DFT results

stibnite antimony trisulfide (space group #62), Sb-site Cr, 4c site (0.35, 0.25, 0.96); HSE06; transition level ε(0/1−) measured from the VBM: 1.09 eV; transition level ε(0/1−) measured down from the CBM: 0.74 eV
CdMg2Se3 (space group #9), Mg-on-Cd antisite; DD-RSH-CAM (remark: further charges may be stable); transition level ε(2+/0) measured from the VBM: 0.21 eV; transition level ε(2+/0) measured down from the CBM: 3.46 eV
(110) AlZn2La surface (space group #63), outermost layer La, subsurface Al; r2SCAN; surface energy: 1.30 J/m²
HgCu2SiTeS3 (space group #8), Te vacancy; r2SCAN with HSE06 band edges; transition level ε(0/1−) measured from the VBM: 1.07 eV; transition level ε(0/1−) measured down from the CBM: 0.14 eV